DFT results

C15H9F3O2 in P2_1 by r²SCAN+rVV10 -> theoretical Eg 3.23 eV
intermetallic La2Mn2Co15 in R-3m by r2SCAN meta-GGA -> atomic volume 13.4 Å³/atom
Ba2CaV2Si4O14 in P1 by r²SCAN+U -> effective density of states in the valence band at 300 K 1.5e+21 cm^-3, separation of the two highest valence bands in the VBM spin channel 0.32 eV, E_VBM − E_VBM(opposite spin) 0.00 eV
CoSnF6 in R-3 by r²SCAN+U -> F-site Vzz 13.4 ×10²¹ V/m², asymmetry parameter of the electric field gradient at F 0.18